Simulation summary

Compound; Space group; System; Method; Remark; Result
polar orthorhombic ZrO2 whose cation sites are 3.12% Al and 3.12% Gd, with 1.56% of the O sites vacant to compensate; -; stress-free, Zr30AlGdO63 SQS supercell, one configuration; hybrid DFT (HSE06); "not checked against measurements; 4f levels left out"; calculated band gap Eg (counting any defect levels) 5.27 eV
gas-phase dissociative electron attachment e⁻ + Ga(CH2SiMe3)Cl2 → GaCl2 + CH2SiMe3⁻; -; -; PBE0-D3(BJ)//ωB97X-D3(BJ); not checked against measurements; thermochemical onset at 0 K 2.48 eV
polar Pca2₁ phase of Hf0.5Zr0.5O2 with 12.5 cat.% La and compensating vacancies on 3.12% of O sites; -; cell and ions relaxed to zero stress, single Hf14Zr14La4O62 SQS cell, single-domain state, 1 along the long axis, 3 along P measured from the fluorite phase; DFT (PBEsol); not checked against measurements; "piezoelectric modulus d31 -1.9 pm/V; piezoelectric modulus d32 -4.4 pm/V; piezoelectric modulus d15 0.9 pm/V; piezoelectric modulus d24 8.2 pm/V"
anatase TiO2 with 1 Sc for Ti and 1 F for O in 8 formula units; -; lowest arrangement found, stress-free, space group Cmm2, the ideal anatase cell's axes a ≤ b; r2SCAN+rVV10; "not checked against measurements; includes local shifts around the defects"; "mean polar off-centring of titanium along the a axis 0.000 Å; site-averaged Ti polar displacement δb 0.000 Å; average polar displacement of Ti along c 0.035 Å; P_ionic from formal oxidation states 4.3 μC cm⁻²"
loss of one H atom from adsorbed CH3C(CH3)CH3 to the N/Ti-terminated TiN(100) surface, leaving CH3C(CH2)CH3* and H*; -; -; optB88-vdW//rev-vdW-DF2; not checked against measurements; reaction energy for separately adsorbed reactants and products 0.54 eV
single yttrium adatom on suspended monolayer SnS2 (1T polytype) without defects; -; at the global minimum of the potential energy surface; r2SCAN+rVV10; -; "distance of the atom from the monolayer mid-plane 0.46 Å; Bader effective charge of Y, positive for electron loss 2.00 e; minimum Y–S distance 2.62 Å"
the gas-phase ligand exchange Cu(dmap)2 + BH3 → CuH(dmap) + BH2OCH(CH2N(CH3)2)(CH3); -; dmap: 1-dimethylamino-2-propoxide; ωB97X-D3(BJ); -; "Cu–O bond distance (reacting bond, first reactant) 1.88 Å; Mayer bond index for the Cu-O bond that reacts in the first reactant 1.17; Cu partial charge in the first reactant (Hirshfeld scheme) 0.57 e; B–H bond length (reacting bond, second reactant) 1.20 Å; BO_Mayer(B–H) of the reacting bond in reactant 2 0.98; net atomic charge of B in the second reactant from Hirshfeld analysis 0.18 e"
Si0.5Ge0.5(100)-(2×1), with one H on each dimer atom, after adsorbing 3.3 HCl per nm²; -; reaction HCl(g) → HCl(surface, split or whole), surface unit cell of 1.23 nm²; RPBE//r2SCAN+rVV10; "r2SCAN+rVV10 missed its lab check on metals; a rebuilt layer, which a real surface needn't reach; one random arrangement of the alloy"; "average ΔE of reaction over the coverage range from zero to the present coverage -0.36 eV; incremental reaction energy, averaged from 2.4 per nm² up to this coverage -0.08 eV"
4H-SiC; P63mc; B on C's site next to Cl on C's site, 4H polytype, charge +2, Cs symmetry, local vibrational mode: the only one, mainly a stretch of Si-B; PBEsol at r2SCAN's lattice; may lie within the host's longitudinal optical band; ν_harm 973 1/cm
Ir(111)-(2×2) with 0.25 ML of O in fcc sites; -; "C atom (bonded to 3 H and Si; C-Si 1.91 Å) of intact adsorbed SiMe3(NHSiMe3), θ = 0.98 nm⁻²"; r2SCAN ΔSCF on r2SCAN+rVV10 geometries; not checked against measurements; "core-level C 1s binding-energy shift (relative to C bonded to 3 H and Si in gaseous SiMe3(NHSiMe3), after adding the adsorbate-free surface's work function) -0.82 eV; initial-state part of the C 1s shift (relative to C bonded to 3 H and Si in gaseous SiMe3(NHSiMe3), after adding the adsorbate-free surface's work function) 1.85 eV; final-state (screening) part of the C 1s shift (relative to C bonded to 3 H and Si in gaseous SiMe3(NHSiMe3), after adding the adsorbate-free surface's work function) -2.67 eV"
clean Cu(111); -; "reaction Ru(tmm)(CO)3 → Ru(tmm)(CO)2* + CO* (Ru(tmm)(CO)3 = tricarbonyl(trimethylenemethane)ruthenium) at a full inhibitor layer of pivalic acid (bound by tBuCOOH → C5H9O2* + ½ H2; 3.4 per nm²), surface cell area 1.48 nm², p = 10 Pa"; transition-state theory on r2SCAN+rVV10; "not checked against measurements; an unconfirmed saddle; the inhibitors move aside, over an unknown barrier; the product can fall back, so it assumes a further step that takes 1 s; with estimated vibrations"; "log10 of the site-normalised net rate (s⁻¹) at 150 °C, parallel reactions not considered -20.1; log10 of the site-normalised net rate (s⁻¹) at 250 °C, parallel reactions not considered -18.8; log10 of the site-normalised net rate (s⁻¹) at 350 °C, parallel reactions not considered -17.9"
beta-gallium(III) oxide; C2/m; Os_Ga defect, minimum-energy configuration at every charge state; DFT (r2SCAN); not checked against measurements; defect relaxation volume for q = 0 4.7 Å3